Calculated properties

Crystal; Symmetry; Theory; Result
K2NaPO4; I-4; r2SCAN meta-GGA; formation enthalpy -2.36 eV per atom
Hf₂ZrPd₄As₄; #6; r2SCAN meta-GGA; "modulus of elasticity in shear 55.7 GPa; elastic modulus (E) 147 GPa; Poisson's ratio (μ) 0.32; mass per unit volume 9.82 g cm⁻³; incompressibility K 134 GPa; A^U 0.24"
HgCl₂; #62; r2SCAN+rVV10; "mean Bader atomic volume of mercury 23.2 Å³; mean Bader atomic volume of chlorine 28.0 Å³"
La₂Ni₃Ge₅; #72; r2SCAN meta-GGA; "EFG tensor eigenvalue V_zz for La 2.45 ×10²¹ V/m²; electric field gradient asymmetry η at the lanthanum nucleus 0.71; magnitude of the La quadrupole coupling constant 12.2 MHz; maximum lanthanum nuclear quadrupole resonance (NQR) frequency 2.47 MHz"